Computed values

We ran r²SCAN on In4Sn3O12 (R3) and found that its modulus of rigidity (G) is 60 GPa and its Young's modulus of elasticity is 163 GPa.

We ran r2SCAN+U on BiWO4 (P21) and found that its density ρ is 9.16 g/cm³ and its formation energy ΔEcp relative to the most competing phases is 32 meV/atom.

We ran r²SCAN on tetragonal GaMn2Pt4Zn (P4/mmm) and found that its net magnetization is 1.1 μB per atom.

When a (105)-oriented tetragonal Fe6MoTi2 surface (I41/amd) is calculated with r²SCAN, the γ_surf is 2.7 J/m^2.

When tetragonal Co3In2RhTi2 (P-4m2) is calculated with r2SCAN+DMFT at 600 K with a fixed double counting, paramagnetic, the PM-state E_gap (DMFT) is 0.0 eV, the maximum DMFT instantaneous local moment √⟨m_z²⟩ is 1.55 μ_B and the maximum persistent local magnetic moment along one axis in the paramagnetic state (DMFT) is 0.55 μ_B.

When hexagonal Co3Fe3Si2Ta4 (P-6m2) is calculated with r²SCAN, the net magnetization is 0.5 μB per atom.

We ran PBEsol on Cr2Mn2Fe2Si5 (Ibam) and found that its ΔHf is -0.4 eV/atom.

When orthorhombic LaMn2N3Ni (Immm) is calculated with r²SCAN, the V/N is 12 Å³/atom.

When YAg3PdO4 (C2/m) is calculated with r²SCAN, the density ρ is 5.83 g/cm³, the formation energy ΔEcp relative to the most competing phases is 178 meV/atom and the cohesive energy of the solid is 4.30 eV/atom.

When tetragonal CdF2O2Te (I41md) is calculated with r2SCANh, the calculated electronic band gap is 4.7 eV.

We ran the RPA on the volume (on r2SCAN's orbitals) on orthorhombic Co3NiU4 (Pmm2) and found that its RPA equilibrium volume is 16.86 Å³/atom.

When PtSc2ZrO6 (Cm) is calculated with r²SCAN, the density ρ is 6.52 g/cm³ and the cohesive energy of the solid is 6.74 eV/atom.

We ran r²SCAN on tetragonal Ag2Cu2FeGa3Se8 (P-4m2) and found that its ΔHf is -0.5 eV/atom.

We ran PBEsol+DMFT at 600 K with no U on the anions, paramagnetic on hexagonal AlLa3NiS7 (P63) (double counting: following, bands: pbesol, kelvin: 600) and found that its PM-state E_gap (DMFT) is 1.9 eV, its maximum persistent local magnetic moment along one axis in the paramagnetic state (DMFT) is 1.71 μ_B and its maximum DMFT instantaneous local moment √⟨m_z²⟩ is 1.81 μ_B.

When tetragonal Al8CaMn4 (I4/mmm) is calculated with r²SCAN, the density ρ is 3.81 g/cm³, the formation energy ΔEcp relative to the most competing phases is 16 meV/atom, the cohesive energy of the solid is 3.66 eV/atom and the Fermi-level density of states is 0.44 per eV per atom.

When trigonal CrRhSn2 (P-3m1) is calculated with r²SCAN, the largest site-resolved magnetic moment is 3.03 μ_B, the μ0M is 0.00 T and the absolute value of the spin polarization at EF is 0.00 %.